DFT results

Within DFT (PBEsol), ordered ZnSe0.25S0.75 (P-43m, no. 215) (remark: doubtful: it includes the strain energy of another functional's geometry) is found to have a ZnS–ZnSe mixing energy (F-43m endmembers as reference) of 7.694 meV per atom. Within DFT (PBE), a (11-20)-oriented surface of InAl2As3 (P3m1, no. 156) (thickness t = 8.2 Å) (remark: doubtful: it includes the strain energy of another functional's geometry) is found to have a surface energy γ of 0.6 J/m2. Within DFT (PBEsol), a slab cut parallel to the (001) plane of copper (thickness t ≈ 14 Å) (remark: doubtful) is found to have a density of states N(E) averaged over approximately EF ± 0.2 eV of 0.316 states/eV per atom. The Va(Ti)⁰ defect in HfZrTiN3 (Imm2, no. 44) (periodic cell with 30 atoms) was studied in DFT (PBEsol), where its average outward breathing displacement of the defect's nearest neighbours equals 0.119 Å and its largest atomic shift in the host crystal equals 0.157 Å. ordered ScTa0.5Nb0.5O4 (C222, no. 21) was studied in DFT (PBEsol), where its Voigt–Reuss–Hill shear modulus equals 49.36 GPa, its modulus of elasticity (Hill average) equals 135.3 GPa, its highest Gamma-point phonon wavenumber of the calculated cell equals 881.5 cm^-1, its isotropic Poisson ratio (VRH) equals 0.371, its aggregate compressional wave velocity VP equals 6.793 km/s and its transverse wave speed cT in a polycrystalline solid equals 3.080 km/s. Within WC, the Va(As)⁰ defect (next to 2 Al, 1 Ga and 1 In) in InGaAl4As6 (P2, no. 3) (periodic cell with 24 atoms) (remark: doubtful) is found to have a total magnetization of the cell of 0.333 μ_B and a maximum site-projected spin moment of 0.029 μ_B. A (100)-oriented surface of NaBiSSe (Pmn2_1, no. 31) (thickness t = 8.4 Å) was studied in SevenNet-0 (machine-learned potential), where its surface energy γ equals 0.2 J/m2. The (110) surface of Ni2SiGe (Pmc21) (8.7 Å film) was studied in DFT (PBEsol), where its mean nearest-neighbor separation equals 2.278 Å, its distance between the top and bottom atomic planes of the slab equals 7.752 Å and its minimum interatomic distance equals 2.246 Å. ordered Mg0.5Zn0.5Sn0.5Ge0.5O3 (R3, no. 146) was studied in DFT (PBEsol), where its atomic volume equals 11 Å^3/atom. Within DFT-LDA, the P(O) defect (site 3 of 4) in zinc metasilicate (Imm2, no. 44) (sublattice concentration 1/30) (remark: doubtful: it includes the strain energy of another functional's geometry) is found to have a substitutional energy of 6.4 eV. Within HSE06@PBE, a neutral Si-on-Ge antisite (site 1 of 2) in Ge2SnSiO8 (P1) (36-atom cell) is found to have a calculated largest energy gap near the Fermi level of 5.255 eV and a calculated energy gap between occupied and unoccupied states of 5.255 eV. Within DFT (PBEsol), ordered Cd0.5Mg0.25Zn0.25S0.75Te0.25 (Pm, no. 6) is found to have a ΔEf of -0.8 eV atom⁻¹. PdPt5Ge3 (Amm2) was studied in MACE-MPA-0 (machine-learned potential), where its ΔEf equals -0.4 eV atom⁻¹. Within r2SCAN+D3(BJ), Hf2TiS6 (C2/m, no. 12) is found to have a length of lattice vector a of 18.45 Å, a lattice parameter b of 3.556 Å, a c of 5.803 Å, a theoretical density of 5.210 g/cm^3, a mean nearest-neighbor separation of 2.474 Å and a ∠(a, c) of the conventional cell of 90.08 deg. Within DFT (PBEsol), the Si(Ga) defect in ordered Ga0.5In1.5O3 (R3, no. 146) (sublattice concentration 1/4) is found to have a length of lattice vector a of 5.386 Å, a c of 14.20 Å, an average nearest-neighbor distance at the 6-coordinate dopant site of 1.850 Å and a relative change in volume per atom of -0.443 %. Within PBE+D3, B2AsSb (P-4m2) is found to have a calculated band-gap energy of 0.8 eV. The Re(W) defect in C15 HfW2 (Fd-3m, no. 227) (sublattice concentration 1/16) was studied in DFT (PBEsol), where its density of states N(E) averaged over approximately EF ± 0.4 eV equals 0.441 states/eV per atom. Within SevenNet-l3i5+D3(BJ) (machine-learned potential), the (11-20) surface of InGaS3 (R3c) (12.7 Å film) is found to have a surface energy γ of 0.3 J/m2. Within DFT-LDA, a (110)-oriented surface of Na2LiGaAs2 (Cmce, no. 64) (thickness t = 4.6 Å) is found to have an electron affinity χ of 3.1 eV. The H(i)⁰ defect in 2H delafossite GaCuO2 (periodic cell with 32 atoms) was studied in DFT (PBE), where its calculated energy gap between occupied and unoccupied states equals 0.000 eV. Within HSEsol, a (001)-oriented surface of rock-salt strontium sulfide (thickness t = 11.8 Å) is found to have an electron affinity χ of 1.9 eV. A (11-20)-oriented surface of CaZnO2 (R-3m, no. 166) (thickness t = 4.8 Å) was studied in DFT (PBEsol), where its surface energy γ equals 1.5 J/m2. A (11-20)-oriented surface of ordered GaP0.5As0.25Sb0.25 (R3m, no. 160) (thickness t = 6.1 Å) was studied in DFT (PBE), where its calculated band-gap energy equals 0.3 eV. HfNb2MnP2 (Pmn2_1, no. 31) was studied in r2SCAN+rVV10, where its net magnetization equals 0.4 μ_B/atom.